Computed values

According to r2SCAN, Ti10Nb4Ga (C2/m) has a states at the Fermi level of 1.20 per eV per atom.